crystal & space group & functional & result \\
\hline
Ni3W4 & P6/mmm, hexagonal & GGA-PBEsol & stiffness matrix element C33 602.8 GPa; stiffness matrix element C44 100.9 GPa; polycrystalline Poisson's ratio ν (Hill average) 0.373; polycrystalline longitudinal sound velocity 5.015 km/s; transverse elastic wave velocity in the polycrystal 2.256 km/s; θ_D^el 319.8 K \\
AlHfSc & P4/nmm, tetragonal & GGA-PBEsol & stiffness matrix element C33 163.1 GPa; stiffness matrix element C44 10.54 GPa; free-carrier plasma energy averaged over all directions 2.800 eV; bare in-plane plasma frequency ω_p,ab 2.921 eV; c-axis Drude plasma frequency 2.540 eV; ρ × λ (directional average) 18.33 10⁻¹⁶ Ω m² \\
GaCuNi2 & P4/mmm, tetragonal & GGA-PBEsol & stiffness matrix element C33 244.6 GPa; stiffness matrix element C44 127.0 GPa; polycrystalline Poisson's ratio ν (Hill average) 0.308; polycrystalline longitudinal sound velocity 5.736 km/s; transverse elastic wave velocity in the polycrystal 3.019 km/s; θ_D^el 448.8 K \\
CuAgHf4 & P4/mmm, tetragonal & GGA-PBEsol & stiffness matrix element C33 167.2 GPa; stiffness matrix element C44 76.53 GPa; free-carrier plasma energy averaged over all directions 3.219 eV; bare in-plane plasma frequency ω_p,ab 3.357 eV; c-axis Drude plasma frequency 2.923 eV; ρ × λ (directional average) 19.35 10⁻¹⁶ Ω m² \\